DFT results

compound; case; functional; log10 of the backward rate constant in site⁻¹ s⁻¹ at 300 °C and unit coverages; log10 γ (reaction probability per gas-phase collision with the surface, no blocking by the layer, 300 °C)
the reaction SiH2I2* → SiH2I* + I* on Si-terminated CoSi2(111) precovered with 1.3 iPr-amd per nm²; 1.49 nm² cell, iPr-amd: N,N'-diisopropylacetamidinate; harmonic transition-state theory on RPBE//rev-vdW-DF2; -1.8; -21.0